Pd4AuCu3 (P4/mmm, tetragonal), Zn substitutional on Cu (site 2 of 3), 1-in-12 replacement
functional: MACE-MPA-0 (machine-learned potential)
substitution energy: -1.15 eV

Hf3Si2 (P4/mbm, tetragonal), Fe substitutional on Hf (6-fold site), 1-in-18 replacement
functional: SevenNet-l3i5 (machine-learned potential)
substitution energy: 2.08 eV

Pd2AuSnSb (P3m1, trigonal), Pb substitutional on Sn, 1-in-6 replacement
functional: r²SCAN
substitution energy: 0.43 eV

SnGe2As4 (P-42m, tetragonal), Ga substitutional on Ge, 1-in-8 replacement
functional: HSE
remark: doubtful: it includes the strain energy of another functional's geometry
substitution energy: 0.07 eV

SrTiF5 (C2/c, monoclinic), Zr substitutional on Ti, 1-in-4 replacement
functional: vdW-DF-cx
remark: doubtful: it includes the strain energy of another functional's geometry
substitution energy: -0.16 eV

La8As5P (I-4), K substituting for La (9-fold site), 1 in 16
functional: HSE
remark: doubtful
substitution energy: 1.43 eV

SrGe3 (I4/mmm, tetragonal), Si substitutional on Ge (site 2 of 2), 1-in-24 replacement
functional: HSE
substitution energy: 0.28 eV

Nb3Mo3SnGe (R3), Sb substituting for Sn, 1 in 4
functional: PET-OMAD-S (machine-learned potential)
substitution energy: -0.27 eV

ScCuGe (P31m, trigonal), Si substitutional on Ge (next to 3 Cu and 6 Sc), 1-in-9 replacement
functional: HSE
substitution energy: 0.08 eV

Nb5Ru (C2/m, monoclinic), Sc substitutional on Nb (site 1 of 3), 1-in-20 replacement
functional: HSE
remark: doubtful: it includes the strain energy of another functional's geometry
substitution energy: 0.23 eV

Sc5Hf3N8 (R-3m), B substituting for N (next to 3 Hf and 3 Sc), 1 in 16
functional: GGA-PBEsol
substitution energy: 3.71 eV

MgNiSi (P4/nmm, tetragonal), Cu substitutional on Ni, 1-in-8 replacement
functional: GGA-PBEsol
substitution energy: 0.77 eV

tristrontium silicate (Sr3SiO5) (P4/ncc, tetragonal), Ca substitutional on Sr (6-fold site), 1-in-12 replacement
functional: GGA-PBEsol
substitution energy: -0.18 eV

Mn3GeC (R-3m, rhombohedral), Sb substitutional on Ge, 1-in-7 replacement
functional: GGA-PBEsol
substitution energy: 0.54 eV

SrAgCu2Sb2 (P-3m1, trigonal), K substitutional on Sr, 1-in-4 replacement
functional: PET-OMat-S (machine-learned potential)
substitution energy: 1.32 eV

Ga4NP2As (Cm, monoclinic), Te substitutional on P (site 2 of 4), 1-in-12 replacement
functional: GGA-PBEsol
substitution energy: 1.38 eV

CaIrPtSi2 (Cmme, orthorhombic), Ru substitutional on Ir, 1-in-6 replacement
functional: MACE-MPA-0 (machine-learned potential)
substitution energy: 0.45 eV

YZrBi (I4/mmm), Pb substituting for Bi, 1 in 10
functional: PET-OMat-S (machine-learned potential)
substitution energy: 0.50 eV

TiIr2 (C2/m, monoclinic), Ag substitutional on Ir (next to 7 Ir and 5 Ti), 1-in-24 replacement
functional: GGA-PBEsol
substitution energy: 1.59 eV

Pd4Ni2Ge2Si (Amm2), Au substituting for Pd (site 1 of 3), 1 in 16
functional: r²SCAN-L
remark: doubtful: it includes the strain energy of another functional's geometry
substitution energy: 0.99 eV

ZrAuGa2 (P4/mmm, tetragonal), Cd substitutional on Ga, 1-in-16 replacement
functional: HSE
remark: doubtful
substitution energy: 0.66 eV

RhP3 (Im-3), Ag substituting for Rh, 1 in 8
functional: r²SCAN+rVV10
substitution energy: 4.23 eV

arsenic(III) selenide (As2Se3), S substitutional on Se (3-fold site) in a sheet, 1-in-27 replacement
functional: r²SCAN+D3(BJ)-ATM
substitution energy: 0.00 eV

Ga5AlSn (P4/mmm), Pb substituting for Sn, 1 in 4
functional: HSE
remark: doubtful: it includes the strain energy of another functional's geometry
substitution energy: 0.02 eV